Q: What does DD-RSH-CAM give for Sb on Ga's site in GaAl3P4 (P-43m) (an ordered alloy)?
A: The shortest Sb–P separation, defect charge +2 is 2.48 angstrom, the off-center displacement of Sb (charge state +2) is 0.00 angstrom, the shortest Sb–P separation, defect charge +1 is 2.56 angstrom, the off-center displacement of Sb (charge state +1) is 0.01 angstrom, the shortest Sb–P separation, defect charge 0 is 2.63 angstrom and the off-center displacement of Sb (charge state 0) is 0.03 angstrom.